First-principles data

Task: estimate the ωB97M-V/SMD//B3LYP-D4 result for the first transition state in the aqueous cleavage of the In-O bond of In(OH)2(H2O)-OGa(OH)2(H2O) (a cluster model of an oxide of In, Ga, Zn or Sn, such as IGZO or ITO) by HCl (3 further explicit waters, etchant at 1 mol/L, its parts already together, a path on which the metal first binds the new group; at this point: In-Cl forms).
Answer: In-Cl Wiberg bond order (forming bond) 0.27